Calculated properties

cubic La6CSb2 in Fm-3m, No. 225 / hybrid DFT (HSE06) / near-Fermi-level density of states (DOS, window half-width ≈ 0.2 eV): 0.950 states/eV per atom